Calculated properties

| Crystal | Space group | Case | Method | Result |
|---|---|---|---|---|
| K2PtS2 | Immm | +3% biaxial strain in the (010) plane, other dimensions held | r²SCAN | strain energy 14.89 meV atom⁻¹; direction-averaged in-plane stress σip (positive for tension) 3.101 GPa |
| triclinic SiGeN2O | P1 | -0.75% (001) biaxial strain | PBEsol | strain energy 0.931 meV atom⁻¹; direction-averaged in-plane stress σip (positive for tension) -1.601 GPa |
| monoclinic CdPb2S2Se | Cm | +1% (001) biaxial strain | SevenNet-l3i5 (machine-learned potential) | strain energy 0.986 meV atom⁻¹; direction-averaged in-plane stress σip (positive for tension) 0.573 GPa |
| tetragonal Zn2LaMg2 | I4/mmm | -3% (110) biaxial strain | SevenNet-l3i5 (machine-learned potential) | strain energy 10.19 meV atom⁻¹; direction-averaged in-plane stress σip (positive for tension) -2.372 GPa |
| tetragonal bismuth oxyselenide | I4/mmm | +1% (100) biaxial strain | PET-OMat-S (machine-learned potential) | strain energy 1.465 meV atom⁻¹; direction-averaged in-plane stress σip (positive for tension) 1.207 GPa |
| trigonal Mg2STe | P3m1 | -3% uniaxial deformation along [0001] | LDA | strain energy 3.501 meV atom⁻¹; σ_uniaxial (tensile > 0) -1.310 GPa |
| monoclinic Zn2HgCd3Te6 | Cm | +1% (100) biaxial strain | PBEsol | strain energy 0.920 meV atom⁻¹; direction-averaged in-plane stress σip (positive for tension) 0.457 GPa |
| tetragonal Zn2MgSe3 | I-4m2 | -1% (001) biaxial strain | r²SCAN | strain energy 1.119 meV atom⁻¹; direction-averaged in-plane stress σip (positive for tension) -0.719 GPa |
| hexagonal strontium monotelluride | P63/mmc | +1.2% uniaxial deformation along [11-20] | r²SCAN | strain energy 0.717 meV atom⁻¹; σ_uniaxial (tensile > 0) 0.528 GPa |
| mohite (dicopper tin trisulfide) | - | +0.5% uniaxial deformation along [001] | MACE-MPA-0+D3(BJ) (machine-learned potential) | strain energy 0.087 meV atom⁻¹; σ_uniaxial (tensile > 0) 0.289 GPa |
| orthorhombic scandium sesquiselenide | Pnma | +3% (001) biaxial strain | PBEsol | strain energy 15.53 meV atom⁻¹; direction-averaged in-plane stress σip (positive for tension) 3.876 GPa |
| CaAl2C2 | P-3m1 | -3.6% biaxial strain in the (0001) plane | mBEEF | strain energy 42.53 meV atom⁻¹; direction-averaged in-plane stress σip (positive for tension) -15.41 GPa |
| rock-salt calcium monoselenide | Fm-3m | +0.5% uniaxial deformation along [111] | PET-OMat-S (machine-learned potential) | strain energy 0.139 meV atom⁻¹; σ_uniaxial (tensile > 0) 0.341 GPa |
| rhombohedral magnesium carbodiimide | R-3m | +2.25% (0001) biaxial strain | SevenNet-0 (machine-learned potential) | strain energy 4.433 meV atom⁻¹; direction-averaged in-plane stress σip (positive for tension) 2.749 GPa |
| YRu2GeSi | I4mm | +2% biaxial strain in the (001) plane | HSE06 | strain energy 13.18 meV atom⁻¹; direction-averaged in-plane stress σip (positive for tension) 6.175 GPa |
| hexagonal zinc telluride | P6422 | -2.4% uniaxial deformation along [1-100] | r²SCAN | strain energy 3.658 meV atom⁻¹; σ_uniaxial (tensile > 0) -1.861 GPa |